DFT results

Formula	Symmetry	Functional	Average volume per atom [Å^3/atom]
CaMgBeN2	P4/nmm	r²SCAN+rVV10	14.4
Ba2CuO2(OH)2	P21/m	r2SCAN	15.0
Bi2Th5S13	R-3m	r²SCAN+rVV10	29.0
double perovskite La2MgPtO6	-	r²SCAN+rVV10	12.3
Ta2PdSe	C2/m	r2SCAN	17.3
SrAl2P2	P63/mmc	HSE06	22.7
PH3S	P-1	r²SCAN+D4	14.8
Li6NiCl8	Fm-3m	r²SCAN+U	17.7
NbMn2As	Fm-3m	PBE	13.0
LaRhPtGeSi	P4/nmm	r2SCAN	18.5
LaCu5S4	P2/c	PBE	18.0
Ti5AlSn3	P63/mcm	r2SCAN	18.2
ErYbVO4	P-421m	r²SCAN+U	12.3
BC8N	Pc	r²SCAN+rVV10	8.8
CaMn2Sb2	P-3m1	r²SCAN+rVV10	26.0
KNa4F5	R-3m	r²SCAN+U	13.3